Simulation summary

Cu₆ScO₈ in Fm3̄m / r²SCAN / volume-normalised absorption cross-section of a small spherical particle in water over 400–700 nm 15 μm²/μm³ / volume-normalised absorption cross-section of a small spherical particle in water over 700–1350 nm 11 μm²/μm³
Ca6RhGa2 in P-62m / r²SCAN / volume-normalised absorption cross-section of a small spherical particle in water over 400–700 nm 34 μm²/μm³ / volume-normalised absorption cross-section of a small spherical particle in water over 700–1350 nm 5.1 μm²/μm³